Calculated properties

Si, substitutional Nb impurity, q = -1, S = 2/2, without phonon–carrier scattering, n_def = 1×10²⁰ cm⁻³ by r2SCAN + T-matrix and Boltzmann transport (remark: this method missed its lab check on dopants that give free carriers; leaves out scattering by the defect's spin or reorientation) -> average phonon-defect scattering rate at 1 THz due to the mass difference only 0.16 ns⁻¹, average phonon-defect scattering rate at 1.5 THz due to the mass difference only 1.0 ns⁻¹, average phonon-defect scattering rate at 2 THz due to the mass difference only 4.7 ns⁻¹, average phonon-defect scattering rate at 3 THz due to the mass difference only 130 ns⁻¹, average phonon-defect scattering rate at 4 THz due to the mass difference only 94 ns⁻¹, average phonon-defect scattering rate at 6 THz due to the mass difference only 51 ns⁻¹
Si3H8* → SiH3SiH2SiH2* + H* on Ni/Si-terminated NiSi(111) by rev-vdW-DF2 (remark: this method missed its lab check; the top lies below the separated reactants or products) -> reaction barrier measured from the adsorbed reactant -0.02 eV, TS energy vs. gas-phase reactant -0.62 eV
alpha-Al2O3 [R-3c], defect pair of a native O interstitial and a native O interstitial, charge +1, spin 1/2, about C1 symmetry, nucleus: Al with 6 O at 1.77 to 1.98 Å, 1.77 Å from the atom with the most spin by PBEsol on HSE06 geometries (remark: the isotropic part lacks core polarization) -> isotropic ²⁷Al HFCC -16.7 MHz, ²⁷Al anisotropic hyperfine constant b (A∥ = a + 2b) 1.07 MHz
amorphous Ga-Zn oxide (Ga:Zn = 5:1), O atom (bonded to 3 Ga; 2.91 Å from the defect) at an O vacancy (charge 0; the missing O was bonded to 2 Ga and 1 Zn; nearest metals Ga at 1.6 Å, Ga at 1.8 Å, Zn at 2.5 Å, Ga at 3.0 Å and Ga at 3.3 Å) by r2SCAN (remark: such values missed their lab check; a learned potential made the glass) -> ¹⁷O quadrupolar coupling constant C_Q 5.06 MHz, quadrupolar asymmetry 0.25
low-density a-InGaZnO4 (ρ = 5.24 g/cm³), O atom (bonded to 1 In and 2 Zn; to 1 In, 1 Ga and 2 Zn without the defect; 2.93 Å from the defect) at interstitial H (charge -1; as H on metal; nearest metals Ga at 1.5 Å, Zn at 2.7 Å, Ga at 2.8 Å, Ga at 3.0 Å and In at 3.0 Å) by r2SCAN (remark: such values missed their lab check; a learned potential made the glass; usually not the lowest form at this charge) -> ¹⁷O quadrupolar coupling constant C_Q 2.61 MHz, quadrupolar asymmetry 0.77
amorphous In-Ga-Zn oxide (In:Ga:Zn = 3:1:1), O atom (bonded to 2 In, 1 Ga and 1 Zn at 1.84 to 2.32 Å), defect-free, quenched sample 3 by r2SCAN (remark: such values missed their lab check; a learned potential made the glass) -> ¹⁷O quadrupolar coupling constant C_Q -2.75 MHz, quadrupolar asymmetry 0.64
gaseous AlCl3(NCMe), name: (acetonitrile)trichloroaluminium by ωB97M-V//ωB97X-D3(BJ) -> C 2p component of the MO hosting the attached electron after geometry relaxation of the anion 38 %, N 2p component of the MO hosting the attached electron after geometry relaxation of the anion 35 %, C 2s component of the MO hosting the attached electron after geometry relaxation of the anion 11 %, H 1s component of the MO hosting the attached electron after geometry relaxation of the anion 5 %, weight of the relaxed anion's excess-electron orbital outside the span of the occupied free-atom shells 7 %, rms radius of the anion orbital holding the extra electron after geometry relaxation 1.7 Å
atomic O overlayer on the Al-Ni co-terminated (110) face of NiAl, lateral cell area: 0.94 nm² by rev-vdW-DF2 (remark: not checked against measurements) -> E_form per adsorbate (mean, 1.1 nm⁻², O2(g) reference) -3.22 eV, E_form per adsorbate (mean, 4.3 nm⁻², O2(g) reference) -3.57 eV, E_form per adsorbate (mean, 8.5 nm⁻², O2(g) reference) -3.55 eV
reaction Cu(dmap)2* → Cu(dmap)* + dmap* on Al-terminated θ-CuAl2(001) precovered with 5.5 CH3 per nm², 1.83 nm² cell, dmap: 1-dimethylamino-2-propoxide by r2SCAN+rVV10//rev-vdW-DF2 (remark: the same calculation in rev-vdW-DF2 missed its lab check on clean surfaces' barriers; the surface itself rearranges; the layer rearranges into a higher form than its reference, and a lower one may exist; it binds differently on the clean surface) -> coverage-induced shift of the transition-state energy from its clean-surface value, both relative to the gas phase 1.08 eV
reaction BeCl2(g) + e⁻ → BeCl(g) + Cl⁻(g) by B2GP-PLYP-D3(BJ)//ωB97X-D3(BJ) (remark: not checked against measurements) -> thermochemical onset at 0 K 1.94 eV
gas-phase reaction Ru(cymene) + Si(OH)(NH2)3 → RuH(OSi(NH2)3)(cymene), second reactant: a molecular model of a silanol on nitride; surface modeled: silicon nitride; cymene: p-cymene by ωB97M-V//ωB97X-D3(BJ) (ωB97X-V for some structures) (remark: not checked against measurements) -> enthalpy of reaction at 298 K -163.7 kJ mol⁻¹, molar Gibbs energy change on reaction at 100 °C and a pressure of 1 bar -83.0 kJ mol⁻¹, molar Gibbs energy change on reaction at 200 °C and a pressure of 1 bar -60.2 kJ mol⁻¹, molar Gibbs energy change on reaction at 300 °C and a pressure of 1 bar -37.2 kJ mol⁻¹, molar Gibbs energy change on reaction at 400 °C and a pressure of 1 bar -14.3 kJ mol⁻¹
clean RuAl(110) surface, surface Al atom (bonded to 6 Ru and 3 Al, and to Cl of the adsorbate; level with the adsorbate-free surface's top heavy atom; one of 3 alike) beside reacted SiMeCl3 (split into CH3Si (on Al and Ru) and 3 × Cl (on Al and Ru)), adsorbate coverage of 1.00 per nm² by r2SCAN ΔSCF on r2SCAN+rVV10 geometries (remark: its lab check passed, but had no case like this; its calibration, in a metal, may not carry over; other products may be lower) -> Al 2p3/2 core-level binding energy relative to EF (calibrated against one experimental peak) 72.24 eV
reaction Mo(cyclo[C(CHCH3)CHCHCHCHCH])(PhEt)* → Mo(PhEt)* + cyclo[C(CHCH3)CHCHCHCHCH]* on Mo(110), PhEt: ethylbenzene by harmonic transition-state theory on rev-vdW-DF2 (remark: this method missed its lab check on barriers; the barrier may be far too high, as the path may not begin at the reactant's lowest pose) -> log₁₀ of the forward rate constant kf (s⁻¹) at 200 °C 4.5, log₁₀ of the forward rate constant kf (s⁻¹) at 300 °C 6.1, log₁₀ of the forward rate constant kf (s⁻¹) at 400 °C 7.2, log10 kb (s⁻¹ per site, unit coverages) at 300 °C 1.8
hydroxylated (-111)-oriented monoclinic HfO2 surface with 2.3 × 10¹⁴ terminal and 2.3 × 10¹⁴ bridging OH per cm², band of the O-H stretch of OH bonded to Hf (one mode per cell) at the reacting site before the step O-H* + SiMe3(NMe2) → O-SiMe3* + HNMe2, A_cell = 1.3 nm² by rev-vdW-DF2 (remark: not checked against measurements) -> absolute IR intensity A per cell (E-field perpendicular to the surface) 12 km/mol
2H-WS2 [P63/mmc], Si on S's site, with the pure elements as reservoirs by HSE06 (remark: not checked against measurements) -> defect formation energy E^f for a mid-gap Fermi level 3.27 eV, thermodynamically stable charge state at EF = E_VBM + Eg/2 -1 e, charge-state 0 formation energy (EF at the VB maximum) 3.77 eV, charge-state -1 formation energy (EF at the VB maximum) 4.07 eV, charge-state -2 formation energy (EF at the VB maximum) 5.32 eV
InMe3 adsorbed on Ge(100)-(2×1), with one Cl on each dimer atom, coverage 0.78 per nm², reacted: split into InC2H6Cl (with Cl from the surface, unbound) and CH3 (on Ge), 1 In-C bond opened by HSE06-D3//r2SCAN+rVV10 (remark: not checked against measurements; other products may be lower) -> E_ads for reactive adsorption from the gas phase (negative if exothermic) -1.91 eV
wurtzite AlN [P63mc], Fe on Al's site, in its lowest form at each charge by r2SCAN (remark: not checked against measurements) -> Ω_rel at q = 0 2.6 Å3, biaxial strain coefficient of the formation energy, (001) plane, tensile strain positive, charge state q = 0 -52 meV/%, dE_f/dε (uniaxial stress ∥ [100], tensile ε > 0, q = 0) -18 meV/%
α-cristobalite SiO2(101) with 4.9 single silanols per nm², N atom (in C4H14N3Zr; bonded to 2 H and Zr; accepting an H bond from O) of the adsorbed product of the step O-Zr(NMe2)3* + NH3 → O-Zr(NH2)(NMe2)2* + HNMe2 (earlier: Zr(NMe2)4 binds at O-H and loses NMe2 as HNMe2), coverage 0.61 per nm² by r2SCAN ΔSCF on r2SCAN+rVV10 geometries (remark: not checked against measurements; the product may have lower forms) -> N 1s CLS relative to N coordinated to 3 H in an isolated NH3 molecule -2.20 eV, initial-state contribution to the N 1s core-level shift relative to N bonded to 3 H in gas-phase NH3 0.10 eV, screening contribution to the N 1s binding energy shift with respect to N bound to 3 H atoms in gaseous NH3 -2.30 eV
gas-phase reaction Se(NHtBu)2 → Se(NH2)(NHtBu) + Me2C=CH2 by transition-state theory on ωB97M(2)//PBE0-D3(BJ) (remark: not checked against measurements) -> common logarithm of the unimolecular rate coefficient in the high-pressure limit (s⁻¹), 200 °C -18.1, common logarithm of the unimolecular rate coefficient in the high-pressure limit (s⁻¹), 300 °C -12.6, common logarithm of the unimolecular rate coefficient in the high-pressure limit (s⁻¹), 400 °C -8.6
hydroxylated MgO(111), with 13.1 bridging OH per nm², Cl atom (bonded to Al; accepting an H bond from O; one of 3 alike) of intact adsorbed AlCl3, coverage 1.09 per nm² by HSE06 ΔSCF on r2SCAN+rVV10 geometries (remark: not checked against measurements) -> ΔEB(Cl 2p3/2) relative to Al-bonded Cl in AlCl3 gas -6.01 eV
amorphous Si3N4 with 4.3×10¹⁴ cm⁻² NH2 and 4.3×10¹⁴ cm⁻² NH, tetrakis(tert-butoxo)hafnium adsorbed on a full inhibitor layer of acetic acid (bound by AcOH + NH2* → C2H3O2* + NH3; 4.3 per nm²), 1.16 nm² surface unit cell, gas-phase pressure of 10 Pa by transition-state theory on rev-vdW-DF2//r2SCAN+rVV10 (remark: not checked against measurements; crowded by its periodic images; one patch of a glass that a learned potential made; the slab has a lower form; with estimated vibrations) -> log10 θ_mol,eq (fractional, non-reactive) at 250 °C -10.6
HfO2 in the orthorhombic Pbcn structure with 12.5% Fe on the cation sublattice and 3.12% charge-compensating vacancies on the O sublattice, fully relaxed Hf28Fe4O62 supercell, one special quasi-random structure by r2SCAN+rVV10 (remark: not checked against measurements) -> shortest axis of the pseudocubic unit cell 4.907 Å, intermediate axis length of the pseudocubic unit cell 5.171 Å, longest pseudocubic lattice parameter 5.615 Å
3C-SiC (F-43m) with As on 6.25% of the C sites (3.0×10²¹ cm⁻³), periodic array of neutral dopants, at the undoped r2SCAN lattice, no spin-orbit coupling by r2SCAN (remark: the same calculation in HSE06 missed its lab check) -> optical mass m_opt of the unperturbed host bands filled to the same electron concentration 0.413 m_e, bare plasma energy for the same number of electrons in the rigid bands of the undoped host 3.18 eV
polar orthorhombic (Pca21) HfO2 with La on 3.12% of the cation sites, Sc on 3.12% of the cation sites and compensating vacancies on 1.56% of the O sites, stress-free, one quasi-random Hf30LaScO63 cell, single domain, axis 1 the long one and 3 along the polarization as counted from fluorite by r2SCAN+rVV10 (remark: not checked against measurements) -> piezoelectric stress coefficient e33 -1.43 C m⁻², piezoelectric stress coefficient e31 -1.47 C m⁻², piezoelectric stress coefficient e32 -1.59 C m⁻², piezoelectric stress coefficient e15 -0.23 C m⁻², piezoelectric stress coefficient e24 0.56 C m⁻²
monoclinic Ga2O3, As atom occupying an O lattice site, O site surrounded by 3 Ga atoms averaging 1.87 Å away, m_tot(q = +2) = 1 μB, m_tot(q = +1) = 0 μB, q = +2 not in its ground-state configuration by r2SCAN + one-dimensional multiphonon theory with HSE06 coupling (remark: one charge is never the lowest (negative U); the carrier changes its orbital on the way; other routes probably dominate; depends on where the coupling is taken; such values missed their lab check badly, and real capture can be far faster) -> electron capture cross section by direct multiphonon emission at 300 K for the defect in charge state +2 3.6e-20 cm²
bulk ZnCl2 [Pna21], etch reaction ZnCl2(s) + en(g) → ZnCl2(en)(g) (en = ethylenediamine) by HSE06-D3(BJ)//r2SCAN+rVV10 (remark: only r2SCAN+rVV10 has a lab check's verdict) -> energy of the overall reaction per atom removed -0.08 eV
vacuum-separated ZrO2 (101) slab containing 8 cation planes and constructed from the tetragonal structure (space group P42/nmc), both surfaces with 4 × (2 F in place of one O) per 45 Å² cell each, indexed to a 3.6 Å × 3.6 Å × 5.2 Å cell by one-shot HSE06 on r2SCAN+rVV10 orbitals and geometries (remark: not checked against measurements; it may have no barrier to the lower form; only metastable; the k-mesh can miss a band edge) -> electron affinity (E_vac − bulk EC), higher-E_vac face 4.18 eV, depth of the bulk conduction band minimum below vacuum on the lower-vacuum-level side 4.15 eV
Nb(CH3)2Cl adsorbed on the Si-terminated NbSi2(10-12) surface by RPBE//rev-vdW-DF2 (remark: the same calculation in rev-vdW-DF2 missed its lab check; the surface itself rearranges) -> ΔEf [Nb(s), CH4(g), HCl(g), H2(g) reference] 0.23 eV
anatase TiO2 with 2 Sc for Ti and 1 W for Ti in 16 formula units, lowest arrangement found, stress-free, space group P-4m2, the ideal anatase cell's axes a ≤ b, single domain at 0 K and fixed strain by LDA (remark: the same calculation in r2SCAN+rVV10 missed its lab check; functionals give different space groups) -> orientationally averaged static dielectric constant 51.6, static k-value in the a direction 65.9, static dielectric tensor component εbb 65.9, c-axis static dielectric constant 23.0
2H-MoS2 [P63/mmc], Gd on Mo's site, with the pure elements as reservoirs by HSE06 (remark: not converged with the cell's size; a hybrid suits this metal reservoir poorly; the guest's 4f shell is frozen; not checked against measurements) -> defect formation energy E^f for a mid-gap Fermi level 0.78 eV, thermodynamically stable charge state at EF = E_VBM + Eg/2 -1 e, charge-state -1 formation energy (EF at the VB maximum) 1.50 eV
gas-phase dissociative ionization e⁻ + GaCl3(NHMe2) → GaCl3 + HNMe2⁺ + 2 e⁻ by r2SCAN-D4//ωB97X-D3(BJ) (remark: not checked against measurements) -> thermochemical onset at 0 K 9.56 eV
two-atom system of uncharged Ca and Zn in free space, lowest electronic state found, unrestricted calculation by scalar-relativistic r2SCAN -> spin-squared expectation value ⟨S²⟩ at 1.8 Å 2.02, spin-squared expectation value ⟨S²⟩ at 2 Å 2.01, spin-squared expectation value ⟨S²⟩ at 2.2 Å 2.01, spin-squared expectation value ⟨S²⟩ at 2.4 Å 2.01, spin-squared expectation value ⟨S²⟩ at 2.6 Å 0.00, spin-squared expectation value ⟨S²⟩ at 2.8 Å 0.00